Calculated properties

compound  symmetry  system  functional  remark  result  experiment
ScZr₅N₆(010) slab  C2/m, monoclinic  9.6 Å thick film  r²SCAN  -  work function 2.51 eV  -
ordered Zr₁.₅Ti₀.₅TaGe₂  Amm2, orthorhombic  -  MS2  doubtful: it includes the strain energy of another functional's geometry  formation energy -0.77 eV per atom  -
Sc₂ZrZn(110) slab  P4/mmm, tetragonal  4.5 Å thick film  r²SCAN  -  work function 3.46 eV  -
RuIn₂  P4/mmm, tetragonal  -  r2SCAN+D3(BJ)  -  density of states within about 0.4 eV of the Fermi level 0.437 states/eV per atom  -
MgCd3Ga5  Fmm2  -  WC  doubtful: it includes the strain energy of another functional's geometry  energy of mixing from MgCd8 and MgGa8 in the I4/mmm structure 26.47 meV/atom  -
CaLa₂ZrO₆(112̄0) slab  R3̄, rhombohedral  11.9 Å thick film  r2SCAN+D3(BJ)-ATM+SOC  -  ionization energy 5.50 eV  -
BaPdZn₂  Cmcm, orthorhombic  -  MACE-MPA-0 (machine-learned potential)  -  formation energy -0.45 eV per atom  -
FeCo2Ni  P3m1  Cr substituting for Fe (next to 9 Fe and 3 Ni), 16.7% Cr  r²SCAN  -  density of states within about 0.4 eV of the Fermi level 0.812 states/eV per atom; spin polarisation near the Fermi level -57.24 %; net spin moment of the cell 38.33 μB; largest spin moment on one atom 2.823 μB  -
PdAu₂(101̄1) slab  R3̄m, rhombohedral  6.1 Å thick film  HSE  -  density of states within about 0.2 eV of the Fermi level 0.364 states/eV per atom  -
orthorhombic LaYO3  Pnma  -  HSE  -  calculated widest gap near the Fermi level 6.304 eV; calculated gap between filled and empty levels 6.304 eV  -
V₃WAl₂C₂  P3m1, trigonal  -  HSE  -  density of states within about 0.4 eV of the Fermi level 0.428 states/eV per atom  -
kyanite (Al₂SiO₅)  -  mercury at the aluminum position (Hg_Al) (site 2 of 4), substituted fraction x = 1/8  evGW0@r2SCAN  -  calculated widest gap near the Fermi level 3.589 eV; calculated gap between filled and empty levels 2.300 eV  undoped Al2SiO5 (kyanite, P-1): band gap = 9.4 eV (300 K, normal-incidence specular reflectance)
Mg₂La₂Sb₂N(001) slab  I4/mmm, tetragonal  8.0 Å thick film  r²SCAN  -  density of states within about 0.2 eV of the Fermi level 0.325 states/eV per atom  -
Y₃Sc₂Sb₃  P6₃/mcm, hexagonal  -  r²SCAN  -  density of states within about 0.4 eV of the Fermi level 0.769 states/eV per atom  -
Mg₄AuSn  R3̄m, rhombohedral  -  r2SCAN+rVV10  -  density of states within about 0.4 eV of the Fermi level 0.358 states/eV per atom  -
In4Au8BiSb3  Fmm2  -  r²SCAN  -  density of states within about 0.4 eV of the Fermi level 0.366 states/eV per atom; energy of mixing from InAu2Bi and InAu2Sb in the Pmma structure -1.812 meV/atom  -
Ta4Nb2C5  C2/m  (110) surface, 4.5 Å film  PET-OMat-S (machine-learned potential)  -  surface energy 2.56 J/m²  -
α-WB(100) slab  -  7.8 Å thick film  HSEsol  doubtful: it includes the strain energy of another functional's geometry  surface energy 4.29 J/m²  -
IrPt₂S₆  C2/m, monoclinic  sheet, thickness of 2 layers  DFT-LDA  -  calculated band gap 0.00 eV  -
Mg5PdIn  P4/mmm  -  HISS  -  density of states within about 0.4 eV of the Fermi level 0.293 states/eV per atom  -
RbTlAu₂I₄  I222, orthorhombic  -  HSE  -  volume 43.6 Å³ per atom  -
Zr₄NbC₅  R3̄m, rhombohedral  neutral zirconium vacancy (V_Zr) (site 1 of 2), 30-atom supercell, elemental reference states  HSE  doubtful: it includes the strain energy of another functional's geometry  formation energy 9.10 eV  -
CaPd₂Sn  P6₃/mmc, hexagonal  neutral palladium vacancy (V_Pd), 32-atom supercell, elemental reference states  r²SCAN  -  formation energy 1.07 eV  -
NbW₅Mo₄(110) slab  P4/mmm, tetragonal  8.9 Å thick film  GGA-PBEsol  -  work function 4.75 eV  -
Hf₃S₅Te  P3m1, trigonal  selenium at the tellurium position (Se_Te), substituted fraction x = 1/4  OFR2  doubtful: it includes the strain energy of another functional's geometry  substitution energy -0.92 eV  -
Ti2CO  I41/amd  -  GGA-PBEsol  -  lowest optical phonon at the zone centre (negative if imaginary) 230.3 cm⁻¹  -
Ru₅Rh₇  P2/m, monoclinic  palladium at the rhodium position (Pd_Rh) (next to 5 Rh and 7 Ru), substituted fraction x = 1/14  HISS  -  density of states within about 0.4 eV of the Fermi level 0.695 states/eV per atom  -
BaCa₂Br₆  P3̄1m, trigonal  neutral bromine vacancy (V_Br), 27-atom simulation cell  r²SCAN  -  calculated widest gap near the Fermi level 3.489 eV; calculated gap between filled and empty levels 0.937 eV  -
ZrPd14Sn  P4/mmm  neutral Pd vacancy (site 1 of 5), 32-atom cell  GGA-PBEsol  -  density of states within about 0.4 eV of the Fermi level 1.009 states/eV per atom  -
PtPdS₄  P2₁/c, monoclinic  neutral sulfur vacancy (V_S) (next to 2 Pt and 1 S), 24-atom simulation cell  revPBE0  -  calculated widest gap near the Fermi level 1.223 eV; calculated gap between filled and empty levels 1.223 eV  -
CaHf₃N₄  P6₃/mmc, hexagonal  cadmium at the calcium position (Cd_Ca), substituted fraction x = 1/6  r2SCAN+SOC  doubtful: it includes the strain energy of another functional's geometry  substitution energy 3.44 eV  -
Ta2NbWS8  Pmm2  As substituting for S (site 4 of 4), 1 in 32  r2SCAN+D3(BJ)  -  lattice constant a 3.294 Å; lattice constant b 12.27 Å; lattice constant c 5.700 Å; mean distance from the doped site to its 3 nearest neighbours 2.565 Å; change in volume per atom 0.262 %  -